DFT results

Crystal, Space group, System, Functional, Remark, Result
Sc2C, P-3m1, -, DFT (r2SCAN), -, B_0 82 GPa
Ca3Mg4In4, "Immm, #71", -, "phonons alone in r2SCAN, at 300 K", -, "electron mean free path λ at room temperature (r2SCAN, with any SOC correction) 6.9 nm; r2SCAN electron-phonon resistivity at room temperature, SOC-corrected where applicable 33.14 micro-ohm cm"
tetragonal MoB, -, (112) facet, DFT (PBEsol), -, WF 4.86 eV
Y3VO6, "R-3, #148", -, Boltzmann equation in r2SCAN+U, without scattering by spins, "lattice thermal conductivity anisotropy κ_max/κ_min at room temperature (r2SCAN+U, BTE) 1.06; r2SCAN+U BTE phonon thermal conductivity κ_ph in the direction of poorest heat conduction at room temperature 4.34 W/(m·K); r2SCAN+U direction-averaged lattice thermal conductivity κ_L at room temperature 4.50 W/(m·K)"
RbSn2Sb2, R-3m, -, r2SCAN+rVV10, -, "ω_p,mid/ω_p,max (principal values) 1; planar-surface α_s 57 %; visible light transmittance of a film 10 nm thick 31 %; quasi-static Q_LSPR (−ε_1/ε_2) at 633 nm 0.00; reflectance at 633 nm 41 %; reflectance difference between polarizations at 633 nm 1 points"
Zr4BN3, Pm-3m, -, DFT (r2SCAN), -, ρ_calc 6.88 g cm⁻³; signed distance to the hull of all other phases (positive above) 21 meV atom⁻¹; E_coh 7.07 eV per atom; total DOS at the Fermi energy 0.30 per eV per atom
Ag3VO4, C2/c, -, phonons at Γ and the response to a field (r2SCAN), -, zero-frequency dielectric constant ε(0) given to AMSET 10.4; effective PO phonon energy ħω_PO 28 meV
MgAl2GeN4, "I-42m, #121", -, hybrid DFT (HSE06), -, "lattice contribution to the a-axis thermal conductivity at room temperature (HSE06 + BTE) 94.14 W/(m·K); HSE06-BTE κ_l ∥ b at room temperature 94.14 W/(m·K); phonon thermal conductivity along c at room temperature from Boltzmann transport calculations with the HSE06 hybrid functional 90.48 W/(m·K); MFP below which phonons contribute 50% of κ_lat at room temperature (HSE06, BTE) 190.5 nm; average lattice thermal conductivity without isotope scattering at room temperature from the Boltzmann transport equation using HSE06 105.07 W/(m·K); HSE06-BTE ratio of four-phonon to total scattering for heat-conducting modes at room temperature 1.4 %"
BaTi4O9, "Pmmn, #59", -, DFT (r2SCAN), -, formation energy from the elements -3.37 eV per atom
Ga3PSe3, "R3m, #160", -, r2SCAN+rVV10, -, magnetization M 0.00 μB per atom
CdSiP2, I-42d, -, "PBEsol, with the gap widened to HSE06's", -, high-frequency dielectric constant with the band gap corrected to the HSE06 value 9.5; static dielectric constant with the band gap corrected to the HSE06 value 11.9
Pa2Os6B, "Fm-3m, #225", -, "r2SCAN, with independent particles", -, 193 nm k value of the film 2.86; n_film(193 nm) 1.63